HISS gives the (11-20) face of KScS<sub>2</sub> in R-3m, No. 166 (3.8 Å slab) a theoretical lowest direct band-gap energy E<sub>dir</sub> of 4.344 eV.
r2SCAN predicts that Pd<sub>4</sub>CuIn in C2/m, No. 12 has a theoretical energy band gap of 0.0 eV.
LDA gives the point defect Al<sub>Zn</sub> (site 2 of 4) in HgZn<sub>4</sub>Te<sub>5</sub> in Cm, No. 8 (substituted fraction x = 1/12) (remark: doubtful: it includes the strain energy of another functional's geometry) a ΔE<sub>sub</sub> of 1.0 eV.
r2SCAN gives Ga4PBi3 in P-43m an a of 6.120 Å, a density of 6.788 g cm⁻³, a mean nearest-neighbour (NN) spacing of 2.556 Å and an average distance from Bi to its 4 nearest neighbors of 2.720 Å.
MS0 gives the (100) face of uranium oxyselenide (UOSe) in P4/nmm, No. 129 (3.8 Å slab) a magnetic moment per atom of 0.7 μB/atom.
PBEsol+DMFT predicts that Nb<sub>8</sub>FeS<sub>9</sub> in R3m, No. 160 (well-separated dopants) has a maximum long-time d-shell magnetic moment in the paramagnetic phase of 2.535 μ_B and a maximum short-time (τ = 0) d-shell moment of 2.730 μ_B.
PBEsol gives the point defect Al<sub>Ni</sub> in Nb<sub>2</sub>PtNi in P4/mmm, No. 123 (substituted fraction x = 1/8) an electronic DOS in a window of about ±0.4 eV centered on the Fermi energy of 0.706 states/eV per atom.
HSE12 gives HfTaPd<sub>6</sub> in P6<sub>3</sub>/mmc, No. 194 an electronic DOS in a window of about ±0.4 eV centered on the Fermi energy of 0.201 states/eV per atom.